metatelluric acid [No. 7] by r²SCAN+rVV10 → formation energy -1.0 eV per atom
SrCaHf2O6 [Pmc21] by r²SCAN shifted to the HSE06 gap → refractive index at 589 nm (along a) 1.98, refractive index at 589 nm (along b) 1.99, refractive index at 589 nm (along c) 1.98